First-principles data

compound  symmetry  case  theory  remark  harmonic mean of the directional hole effective masses [m₀]
Ba2AlTaO6  Fm-3m  -  DFT-LDA  doubtful  1.121
BAlP2  P-4m2  -  DFT-LDA  -  0.316
Na2O (sodium oxide)  Fm-3m  -1% uniaxial strain parallel to [001]  LAK  doubtful  5.550
2H-AlN  -  (10-10) in-plane biaxial strain of +1%, no out-of-plane cell relaxation  GLLB-SC  -  0.732